Formula  Symmetry  Method  Calculated least direct gap [eV]  Calculated band gap with spin-orbit coupling [eV]  Calculated least direct gap with spin-orbit coupling [eV]
TaScBa2Se6  Fm-3m  HSE06 hybrid DFT  0.46  0.32  0.32